RuCo intermetallic in Pmma, no. 51 was studied in PBEsol+DMFT, where its largest long-lived d-shell local moment in the paramagnetic state equals 0.412 μB, its max. instantaneous d moment equals 1.561 μB and its effective mass enhancement equals 1.562.
Co2Cu2NiAg intermetallic in Amm2, no. 38 (1 + 1 superlattice) was studied in PBEsol+DMFT, where its largest long-lived d-shell local moment in the paramagnetic state equals 1.458 μB, its max. instantaneous d moment equals 1.782 μB and its effective mass enhancement equals 5.224.
Within PBEsol+DMFT, Cr3Sn intermetallic in P63/mmc, no. 194 is found to have a largest long-lived d-shell local moment in the paramagnetic state of 0.347 μB, a max. instantaneous d moment of 1.972 μB and an effective mass enhancement of 1.377.
YCo3Ni2 intermetallic in P6/mmm, no. 191 was studied in PBEsol+DMFT, where its largest long-lived d-shell local moment in the paramagnetic state equals 0.710 μB, its max. instantaneous d moment equals 1.573 μB and its effective mass enhancement equals 2.100.
Within PBEsol+DMFT, D022 Ni3V in I4/mmm, no. 139 is found to have a largest long-lived d-shell local moment in the paramagnetic state of 0.248 μB, a max. instantaneous d moment of 1.907 μB and an effective mass enhancement of 1.415.
FeCo3Al2 intermetallic in P4/mmm, no. 123 was studied in PBEsol+DMFT, where its largest long-lived d-shell local moment in the paramagnetic state equals 2.513 μB and its max. instantaneous d moment equals 2.742 μB.
ZrRu2Ge2 in I4/mmm was studied in PBEsol+DMFT, where its largest long-lived d-shell local moment in the paramagnetic state equals 0.000 μB, its max. instantaneous d moment equals 1.446 μB and its effective mass enhancement equals 1.083.
TaNbV2Cr2 in Imm2 (1 + 1 superlattice) was studied in PBEsol+DMFT, where its largest long-lived d-shell local moment in the paramagnetic state equals 0.066 μB, its max. instantaneous d moment equals 1.988 μB and its effective mass enhancement equals 1.203.
CuRuAl2 intermetallic in P4/mmm, no. 123 (1 + 1 superlattice) was studied in PBEsol+DMFT, where its largest long-lived d-shell local moment in the paramagnetic state equals 0.048 μB, its max. instantaneous d moment equals 1.345 μB and its effective mass enhancement equals 1.056.
Ti2MoCo intermetallic in P4/mmm, no. 123 was studied in PBEsol+DMFT, where its largest long-lived d-shell local moment in the paramagnetic state equals 0.229 μB, its max. instantaneous d moment equals 1.750 μB and its effective mass enhancement equals 1.280.
CoSi2 in I4/mcm was studied in PBEsol+DMFT, where its largest long-lived d-shell local moment in the paramagnetic state equals 0.055 μB, its max. instantaneous d moment equals 1.321 μB and its effective mass enhancement equals 1.152.
Within PBEsol+DMFT, cesium nickel sulfide (CsNiS2) in R-3m, no. 166 is found to have a largest long-lived d-shell local moment in the paramagnetic state of 0.544 μB, a max. instantaneous d moment of 1.205 μB and an effective mass enhancement of 1.678.
manganese ruthenium arsenide (MnRuAs4) in P2/m, no. 10 was studied in PBEsol+DMFT, where its largest long-lived d-shell local moment in the paramagnetic state equals 2.156 μB and its max. instantaneous d moment equals 2.683 μB.
NiMnSeS in Pmm2, no. 25 (1 + 1 superlattice) was studied in PBEsol+DMFT, where its largest long-lived d-shell local moment in the paramagnetic state equals 1.394 μB, its max. instantaneous d moment equals 2.482 μB and its effective mass enhancement equals 2.148.
Within PBEsol+DMFT, Ti4GeC2P in P-6m2 is found to have a largest long-lived d-shell local moment in the paramagnetic state of 0.070 μB, a max. instantaneous d moment of 1.558 μB and an effective mass enhancement of 1.106.
A 2D sheet of VSe2H (two layers, turned 180°, Se over Se) was studied in PBEsol+DMFT, where its largest long-lived d-shell local moment in the paramagnetic state equals 0.000 μB and its max. instantaneous d moment equals 1.754 μB.
Within PBEsol+DMFT, Pd4Au in Immm is found to have a largest long-lived d-shell local moment in the paramagnetic state of 0.128 μB, a max. instantaneous d moment of 0.714 μB and an effective mass enhancement of 1.228.
Fe2Pd3Au intermetallic in Cmmm, no. 65 was studied in PBEsol+DMFT, where its largest long-lived d-shell local moment in the paramagnetic state equals 2.855 μB and its max. instantaneous d moment equals 2.981 μB.
Within PBEsol+DMFT, Y3TiO in Pm-3m is found to have a largest long-lived d-shell local moment in the paramagnetic state of 0.777 μB, a max. instantaneous d moment of 1.806 μB and an effective mass enhancement of 1.371.
Within PBEsol+DMFT, Cu3Ni3Sn2 intermetallic in P-6m2, no. 187 (1 + 1 superlattice) is found to have a largest long-lived d-shell local moment in the paramagnetic state of 0.082 μB, a max. instantaneous d moment of 0.962 μB and an effective mass enhancement of 1.323.
VZnGa2 in I-4m2 was studied in PBEsol+DMFT, where its largest long-lived d-shell local moment in the paramagnetic state equals 0.467 μB, its max. instantaneous d moment equals 2.001 μB and its effective mass enhancement equals 1.444.
Hf8VMo in P21/m (2 + 2 superlattice) was studied in PBEsol+DMFT, where its largest long-lived d-shell local moment in the paramagnetic state equals 1.858 μB and its max. instantaneous d moment equals 2.500 μB.
ordered ZrVGe0.5Si0.5 in P4mm, no. 99 was studied in PBEsol+DMFT, where its largest long-lived d-shell local moment in the paramagnetic state equals 0.169 μB, its max. instantaneous d moment equals 1.860 μB and its effective mass enhancement equals 1.201.
NbSiAs in P4/nmm, no. 129 was studied in PBEsol+DMFT, where its largest long-lived d-shell local moment in the paramagnetic state equals 0.042 μB, its max. instantaneous d moment equals 1.702 μB and its effective mass enhancement equals 1.053.
Within PBEsol+DMFT, AgRuRh2Co2 intermetallic in Pmm2, no. 25 (1 + 1 superlattice) is found to have a largest long-lived d-shell local moment in the paramagnetic state of 1.071 μB, a max. instantaneous d moment of 1.738 μB and an effective mass enhancement of 1.986.
Within PBEsol+DMFT, GaInZnCu4Mn in P4/mmm, no. 123 (1 + 1 superlattice) is found to have a largest long-lived d-shell local moment in the paramagnetic state of 3.277 μB and a max. instantaneous d moment of 3.462 μB.
Pt2Co3Cu3 in R-3m (1 + 1 superlattice) was studied in PBEsol+DMFT, where its largest long-lived d-shell local moment in the paramagnetic state equals 1.348 μB, its max. instantaneous d moment equals 1.778 μB and its effective mass enhancement equals 3.566.
Within PBEsol+DMFT, NbAl intermetallic in P4/mmm, no. 123 is found to have a largest long-lived d-shell local moment in the paramagnetic state of 0.093 μB, a max. instantaneous d moment of 1.716 μB and an effective mass enhancement of 1.100.
Within PBEsol+DMFT, gold rhodium sulfide (AuRhS2) in P2/c, no. 13 is found to have a largest long-lived d-shell local moment in the paramagnetic state of 0.023 μB and a max. instantaneous d moment of 1.164 μB.